DFT results

Compound	experiment	Functional	Remark	Empirically estimated Vickers hardness [GPa]	Polycrystalline longitudinal sound velocity [km/s]	Transverse wave speed c_T in a polycrystalline solid [km/s]	Debye temperature from elastic constants [K]
GaP (gallium(III) phosphide)	Knoop hardness = 964 kgf/mm² (zincblende), longitudinal speed of sound = 6.33 km/s, transverse speed of sound = 3.75 km/s, Debye temperature = 446 K (sphalerite)	PBEsol	-	7.591	6.162	3.521	424.8
InSb (indium(III) antimonide)	Knoop hardness = 2.2 GPa (sphalerite, 25 g load), longitudinal speed of sound = 3.59 km/s (293 K), transverse speed of sound = 1.91 km/s (293 K), Debye temperature = 203 K (zincblende, 300 K)	AM05	doubtful	3.173	3.543	1.947	196.7
GaSb (gallium antimonide)	microindentation hardness = 4.48 GPa, longitudinal speed of sound = 4.3 km/s, transverse speed of sound = 2.52 km/s, Debye temperature = 265 K	PBE	doubtful	4.184	3.925	2.287	243.1